compound, symmetry, system, functional, result, experiment
YLaO2H2, "P4/nmm, No. 129", -, MACE-MPA-0 (machine-learned potential), elastic stiffness coefficient c44 55.36 GPa; maximum zone-centre vibrational frequency of the computational cell 1098 cm⁻¹; energy relative to the composition-weighted average of LaOH and YOH in their P4/nmm forms 25.52 meV atom⁻¹; Poisson's ratio (Voigt–Reuss–Hill average) 0.272; polycrystalline longitudinal elastic wave velocity v_l 5.997 km s⁻¹; S-wave velocity of the polycrystalline material 3.358 km s⁻¹, -
NiS, Fm-3m, "(001) surface, 4.7 Å film", GGA-PBEsol, density of electronic states g(E) within roughly 0.2 eV on either side of the Fermi level 0.974 states/eV per atom, -
GaNiPdAs, "Pmn2_1, No. 31", "(010) face, slab thickness = 11.3 Å", r²SCAN, avg. NN distance r_NN 2.400 Å; geometric slab thickness excluding atomic radii 10.29 Å; smallest interatomic separation 2.314 Å, -
Ba2TiSnO6, Fm-3m, -, GGA-PBEsol, average electronic part of the relative permittivity 5.312; orientationally averaged refractive index in the long-wavelength limit 2.305; n_e − n_o 0.000, -
Sn4Cu, "Ccce, No. 68", "(110) face, slab thickness = 11.1 Å", MS2, density of electronic states g(E) within roughly 0.2 eV on either side of the Fermi level 0.461 states/eV per atom, -
rh-In2O3, -, "(0001) face, slab thickness = 14.8 Å", PBE0@PBE, ionization energy 7.91 eV, In2O3 (Ia-3): ionisation energy 8.15 eV
In2PBr, "Pmn2_1, No. 31", "ultrathin sheet, N = 2 layers", DFT-LDA, conduction band minimum below the vacuum level 5.62 eV, -
ordered Cd0.75Hg0.25S0.5Se0.5, "Cm, No. 8", "(010) face, slab thickness = 4.3 Å", GGA-PBE, avg. NN distance r_NN 2.520 Å; geometric slab thickness excluding atomic radii 2.918 Å; smallest interatomic separation 2.477 Å, -